Simulation summary

cubic magnesium monoxide (MgO) [Fm-3m, no. 225], substitutional sulfur on the oxygen site, charge +1, spin 1/2, about D2h symmetry, nucleus: Mg with 6 O at 2.07 to 2.18 Å, 4.73 Å from the atom with the most spin, mean of 4 alike
functional: DD-PBE0 on HSE06 geometries
C<sub>Q</sub>(²⁵Mg): 2.22 MHz
∫(ρ↑ − ρ↓) dV over the atom's Voronoi cell: 0.001 electrons